{"formula": "Zr2O", "sg": "Pnnm", "case": "(010) surface, 8.5 Å film", "xc": "r2SCAN", "average nearest-neighbor distance [angstrom]": 2.240, "distance between the top and bottom atomic planes of the slab [angstrom]": 7.215, "smallest interatomic separation [angstrom]": 2.186}
{"formula": "CuIn4", "sg": "P4/nbm", "case": "(001) slab, 11.5 Å thick layer", "xc": "PBEsol", "average nearest-neighbor distance [angstrom]": 2.725, "distance between the top and bottom atomic planes of the slab [angstrom]": 8.595, "smallest interatomic separation [angstrom]": 2.723}
{"formula": "TiPtAu", "sg": "I4mm", "case": "(110) surface, 11.8 Å film", "xc": "r2SCAN", "average nearest-neighbor distance [angstrom]": 2.634, "distance between the top and bottom atomic planes of the slab [angstrom]": 9.651, "smallest interatomic separation [angstrom]": 2.541}
{"formula": "Mg2Pd", "sg": "I4/mcm", "case": "(100) slab, 12.6 Å thick layer", "xc": "r2SCAN", "average nearest-neighbor distance [angstrom]": 2.679, "distance between the top and bottom atomic planes of the slab [angstrom]": 11.33, "smallest interatomic separation [angstrom]": 2.647}
{"formula": "CrSeI", "sg": "P21/m", "case": "free-standing 2D crystal, 1 monolayer", "xc": "r2SCAN+rVV10", "average nearest-neighbor distance [angstrom]": 2.580, "thickness t measured between outermost atomic centres [angstrom]": 3.269, "lattice parameter a [angstrom]": 3.761, "unit-cell parameter b [angstrom]": 6.595}
{"formula": "Rh2NiAl", "sg": "Fm-3m", "case": "(110) slab, 4.2 Å thick layer", "xc": "r2SCAN", "average nearest-neighbor distance [angstrom]": 2.488, "distance between the top and bottom atomic planes of the slab [angstrom]": 2.173, "smallest interatomic separation [angstrom]": 2.478}
{"formula": "W2Mo3S10", "sg": "Cm", "case": "free-standing 2D crystal, 2-layer-thick film", "xc": "r2SCAN+D3(BJ)", "average nearest-neighbor distance [angstrom]": 2.401, "thickness t measured between outermost atomic centres [angstrom]": 9.309, "mean layer spacing [angstrom]": 6.187}
{"formula": "Nb5S4", "sg": "I4/m", "case": "(101) slab, 12.5 Å thick layer", "xc": "r2SCAN", "average nearest-neighbor distance [angstrom]": 2.491, "distance between the top and bottom atomic planes of the slab [angstrom]": 11.19, "smallest interatomic separation [angstrom]": 2.372}